Calculated properties

## S substituted for the threefold-coordinated N of a dangling bond backed by three Ga, near the interface of SiO2 with the polar faces of GaN, 1.1 Å from the SiO2/N-face GaN(000-1) interface (interface 2), on the GaN side
HISS results
remark: one site in one model; one charge is only metastable; the carrier is trapped on other atoms nearby; the same calculation in HSE06 missed its lab check
Et − Ev (+2/+1), GaN: -0.23 eV

## N vacancy with added H near the interface of Si3N4 on the polar faces of GaN, 6.0 Å from the Si3N4/N-face GaN(000-1) interface (interface 2), on the GaN side
r2SCAN results
remark: one site in one model; a metastable level in HSE06; the same calculation in HSE06 missed its lab check
Et − Ev (+1/0), GaN: 1.41 eV

## V_N–H pair near the HfO2/GaN(0001) heterointerface, 1.5 Å from the HfO2/Ga-face GaN(0001) interface (interface 1), on the GaN side
HISS results
remark: one site in one model; a metastable level in HSE06; includes a wider rearrangement of the stack; its depth differs with its charge; the same calculation in HSE06 missed its lab check
Et − Ev (+1/0), GaN: 2.92 eV
Et − Ev (0/-1), GaN: 4.01 eV
Et − Ev (-1/-2), GaN: 3.72 eV

## O vacancy with added NH near the interface of Al2SiO5 on GaN(0001), a-Al2SiO5/GaN(0001) Ga-face, interface 1, 0.8 Å into the a-Al2SiO5
r2SCAN results
remark: one site in one model; the same calculation in HSE06 missed its lab check
Et − Ev (+2/0), GaN: 0.55 eV